Task: estimate the r2SCAN meta-GGA result for AgBiSCl₂ in Cmcm, No. 63.
Answer: net spin moment 0.00 μB/atom